the gas-phase dissociative ionization e⁻ + AlMe2(iPr) → AlMe2⁺ + iPr + 2 e⁻; PBE0-D3(BJ)//ωB97X-D3(BJ) (remark: not checked against measurements); thermochemical reaction threshold ΔE(0 K) 9.06 eV
RuFCl + F⁺ + 2e⁻ channel in the electron ionization of gas-phase RuF₂Cl; B2GP-PLYP-D3(BJ)//ωB97X-D3(BJ) (remark: not checked against measurements); thermochemical reaction threshold ΔE(0 K) 20.70 eV
electron-attachment-induced fragmentation of vapor-phase TiO(OH) into Ti(OH)⁻ and neutral O; ωB97M-V//ωB97X-D3(BJ) (remark: not checked against measurements); thermochemical reaction threshold ΔE(0 K) 6.02 eV
gas-phase dissociative electron attachment e⁻ + GeMe3(NMe2) → GeMe3⁻ + NMe2; ωB97M-V//ωB97X-D3(BJ) (remark: not checked against measurements); thermochemical reaction threshold ΔE(0 K) 2.01 eV
neutral loss of NCO on electron ionization of gaseous HfCl<sub>3</sub>(NCO) (products: HfCl<sub>3</sub>⁺ + NCO + 2 e⁻); PBE0-D3(BJ)//ωB97X-D3(BJ) (remark: not checked against measurements); thermochemical reaction threshold ΔE(0 K) 13.15 eV
gas-phase ion-pair formation e⁻ + MoCpH(CO)3 → MoCpH(CO)2⁻ + CO⁺ + e⁻; r2SCAN-D4//ωB97X-D3(BJ) (remark: not checked against measurements); thermochemical reaction threshold ΔE(0 K) 14.30 eV
reaction Si(SiH<sub>3</sub>)Cl(g) + e⁻ → Si(SiH<sub>3</sub>)⁺(g) + Cl⁻(g) + e⁻; ωB97M-V//ωB97X-D3(BJ) (remark: not checked against measurements); thermochemical reaction threshold ΔE(0 K) 8.30 eV
the gas-phase dissociative ionization e⁻ + W(N2) → W⁺ + N2 + 2 e⁻; B2GP-PLYP-D3(BJ)//ωB97X-D3(BJ) (remark: not checked against measurements; a ground state's spin is unsure); thermochemical reaction threshold ΔE(0 K) 8.26 eV
electron-attachment-induced fragmentation of vapor-phase NbF<sub>2</sub>Cl into NbFCl⁻ and neutral F; CCSD(T)//ωB97X-D3(BJ) (remark: not checked against measurements; a ground state's spin is unsure); thermochemical reaction threshold ΔE(0 K) 4.63 eV
the gas-phase ion-pair formation e⁻ + GeH2(CF3) → GeH(CF3)⁺ + H⁻ + e⁻; r2SCAN-D4//ωB97X-D3(BJ) (remark: not checked against measurements); thermochemical reaction threshold ΔE(0 K) 11.04 eV
gas-phase dissociative ionization e⁻ + Te(tBu)2 → Te(tBu)⁺ + tBu + 2 e⁻; r2SCAN-D4//ωB97X-D3(BJ) (remark: not checked against measurements); thermochemical reaction threshold ΔE(0 K) 9.52 eV
gas-phase dissociative electron attachment e⁻ + AlMe(NH3) → Al(NH3)⁻ (as loosely held pieces) + CH3; CCSD(T)//ωB97X-D3(BJ) (remark: not checked against measurements); thermochemical reaction threshold ΔE(0 K) 2.83 eV